How well do first-principles methods describe β-MnO2 (P42/mnm)?

### Bulk modulus
| source | value | notes |
|---|---|---|
| DFT-PBE | 222 GPa | calculated |
| DFT-HSE06 | 263 GPa | calculated |
| DFT-r2SCAN | 256 GPa | calculated |
| DFT-PBEsol | 243 GPa | calculated |
| r²SCAN+rVV10 | 260 GPa | calculated |
| r²SCAN+U | 250 GPa | calculated |
| expt. | 260 GPa | pyrolusite, isothermal |